{"formula": "Cs3TlSb2", "sg": "C2/m", "xc": "r²SCAN", "bulk modulus B_0 [GPa]": 10}